Calculated properties

With transition-state theory on rev-vdW-DF2//r2SCAN+rVV10, we obtain for the etch step (*Si)3SiF + NH3(g) → (*Si)3Si(NH2) + HF(g) (NH3 replacing F) on Si(111):F (1 F per top Si) (1.15 nm² cell) (remark: r2SCAN+rVV10 missed its lab check on barriers; the products lie above the transition state) a log10 of the rate of crossing the barrier in s⁻¹ (from the gas at 1 Torr, per free site, 25 °C) of -0.2, a log10 of the rate of crossing the barrier in s⁻¹ (from the gas at 1 Torr, per free site, 250 °C) of 0.5, a log10 of the rate of crossing the barrier in s⁻¹ (from the gas at 1 Torr, per free site, 600 °C) of 1.0, a log10 of the rate constant of crossing the barrier in s⁻¹ (from the adsorbed state, 25 °C) of 5.7, a log10 of the rate constant of crossing the barrier in s⁻¹ (from the adsorbed state, 250 °C) of 8.5 and a log10 of the rate constant of crossing the barrier in s⁻¹ (from the adsorbed state, 600 °C) of 10.1.
With transition-state theory on HSE06-D3(BJ)//r2SCAN+rVV10 with a ωB97M-V cluster correction, we obtain for the etch step (*O)3Si(CF3) + HCl(g) → (*O)2SiCl(CF3) + *OH (HCl breaking the Si-O back bond) on hydroxylated (101) face of α-cristobalite (SiO2) bearing 4.9 Q³ silanols per nm² (1.63 nm² cell) (remark: r2SCAN+rVV10 missed its lab check on barriers) a log10 of the rate of crossing the barrier in s⁻¹ (from the gas at 1 Torr, per free site, 25 °C) of -21.3, a log10 of the rate of crossing the barrier in s⁻¹ (from the gas at 1 Torr, per free site, 250 °C) of -11.3, a log10 of the rate of crossing the barrier in s⁻¹ (from the gas at 1 Torr, per free site, 600 °C) of -5.9, a log10 of the rate constant of crossing the barrier in s⁻¹ (from the adsorbed state, 25 °C) of -17.5, a log10 of the rate constant of crossing the barrier in s⁻¹ (from the adsorbed state, 250 °C) of -5.1 and a log10 of the rate constant of crossing the barrier in s⁻¹ (from the adsorbed state, 600 °C) of 1.5.